Computed values

crystal & space group & system & experiment & theory & remark & result \\
\hline
Ga3AlSb3N & Pmm2, No. 25 & - & - & OFR2 & - & volume 22.7 Å3/atom \\
Sr2PbSnO & P4/mmm, No. 123 & - & - & HSE06 & - & volume 26.3 Å3/atom \\
L12 HfIr3 & - & - & - & PET-OMat-S (machine-learned potential) & - & formation energy from the elements -0.81 eV per atom \\
rocksalt titanium nitride & - & - & shear modulus 192 GPa (cubic), Young's modulus 440 GPa, C11 625 GPa (cubic), C12 165 GPa (cubic), C44 170 GPa (cubic) & r2SCAN & - & density of electronic states g(E) within roughly 0.4 eV on either side of the Fermi level 0.415 states/eV per atom; shear modulus (VRH average) 203.7 GPa; Young's modulus (Voigt–Reuss–Hill average) 496.9 GPa; C11 633.8 GPa; C12 126.5 GPa; C44 175.8 GPa \\
Cs2SrCaBr6 & Fm-3m & - & - & HSE06 & - & formation energy from the elements -2.21 eV per atom \\
Pb2Zn2SSe3 & Pm, No. 6 & - & - & LDA & doubtful: it includes the strain energy of another functional's geometry & formation energy from the elements -0.46 eV per atom \\
GaPbIO6 & P312, No. 149 & +1% equibiaxial strain in (0001) & - & PBEsol & - & softest optical mode frequency at q = 0 (negative if unstable) 79.02 1/cm; average high-frequency dielectric constant 4.756; directionally averaged long-wavelength refractive index 2.181 \\
ScIn2AlN4 & Pmm2 & - & - & HSE06 & - & calculated band gap 2.21 eV \\
TiPd7 & I4/mmm, No. 139 & -1.2% equibiaxial strain in (100) & - & PET-OMAD-S (machine-learned potential) & - & E_strain 2.746 meV atom⁻¹; average in-plane stress (tensile positive) -2.579 GPa \\
W3Te4 & P63/m, No. 176 & +3% axial strain along [1-100] at fixed cross-section & - & r2SCAN & - & avg. NN distance rNN 2.738 angstrom; shortest bond length from Te to its first coordination sphere 2.725 angstrom; maximum first-shell Te–neighbour separation r_max 3.274 angstrom \\
CaMgAgEu & F-43m, No. 216 & - & - & PBEsol & not the ground state & volume 27.2 Å3/atom \\
aluminum phosphide & P42/mnm, No. 136 & +3% equibiaxial strain in (100) & unstrained AlP (F-43m): electronic permittivity 7.5 (300 K); unstrained AlP (zincblende, F-43m): refractive index 3 (at 500 nm) & LDA & doubtful & average high-frequency dielectric constant 8.360; directionally averaged long-wavelength refractive index 2.891 \\